Computed values

Ag5PO4F2 (Amm2, #38) by HSE06+SOC -> conductivity-to-relaxation-time ratio (undoped, a direction, 900 K) 0.0017 ×10¹⁸ per Ω m s, b-axis electrical conductivity per relaxation time σ/τ of the undoped material at 900 K 0.00076 ×10¹⁸ per Ω m s, σc/τ (undoped, 900 K) 0.0010 ×10¹⁸ per Ω m s